DFT results

- hydroxylated α-cristobalite SiO<sub>2</sub>(101) (single silanols, 4.9 OH/nm²), C atom (in CHMnO2; bonded to H and 2 O) of the adsorbed product of the step O-Mn(EtCp)* + HCOOH → O-Mn(O2CH)* + EtCpH (earlier: Mn(EtCp)2 binds at O-H and loses EtCp as EtCpH), surface concentration Γ = 0.61 nm⁻²: PBEsol ΔSCF on r2SCAN+rVV10 geometries (remark: not checked against measurements; the product may have lower forms; less sure, as electrons probably drifted into a level that the hole pulls down) C 1s XPS peak shift on the binding-energy scale (zero at C bonded to H and 2 O in gas-phase HCOOH) -1.48 eV
- hydroxylated m-HfO<sub>2</sub>(-111) with terminal and bridging OH coverages of 2.3 and 2.3 nm⁻², C atom (bonded to 3 H and Si; one of 3 alike) of intact adsorbed SiMe3(NMe2), surface concentration Γ = 0.76 nm⁻²: PBEsol ΔSCF on r2SCAN+rVV10 geometries (remark: not checked against measurements) binding-energy offset of the C 1s XPS peak from that of C bonded to 3 H and one Si in gas-phase N-(trimethylsilyl)dimethylamine -0.18 eV